DFT results

Calculations on CoNi3Si8 (space group #123) with LDA yield an E_form of -0.53 eV atom⁻¹. With r2SCAN, we obtain for thorium titanate (space group #15) (+1% uniaxial strain along [010]) a lowest optical phonon frequency at Γ (imaginary shown as negative) of 72.57 cm^-1, a direction-averaged optical dielectric constant of 5.236 and a directionally averaged long-wavelength refractive index of 2.288.